Computed values

RPA@r2SCAN predicts that NiRhP (space group P4/nmm, no. 129) (remark: doubtful: it includes the strain energy of another functional's geometry) has an enthalpy of formation of -0.60 eV/atom. GGA-PBEsol predicts that Ga$_2$Al$_4$AsBi$_5$ (space group P3m1, no. 156) has a lattice parameter a of 4.413 Å, a c of 21.55 Å, a crystal density of 6.246 g/cm3, a nearest-neighbor distance averaged over all atoms of 2.670 Å, a shortest As–X distance (X in the first shell) of 2.476 Å and a longest As bond length in the first coordination shell of 2.625 Å.